First-principles data

| compound | space group | functional | result |
|---|---|---|---|
| C₁₀H₁₁BrO | P2₁, No. 4 | r²SCAN+rVV10 | stiffness matrix element C46 -2.5 GPa |
| CrSbI₆ | C2, No. 5 | r²SCAN+U+rVV10 | E above hull 19 meV/atom; density ρ 5.08 g/cm3; formation enthalpy with spin-orbit coupling -0.434 eV per atom |
| CaAg2CoF6 | P21/c | HSE06 | size of the largest magnetic moment inside any cobalt atomic sphere 2.66 μ_B |
| Ag₅Mg₃ | Cmmm, No. 65 | r2SCAN | Ag 4d orbital occupancy per atom 9.9; occupied Ag 4d band center relative to the Fermi level -5.21 eV |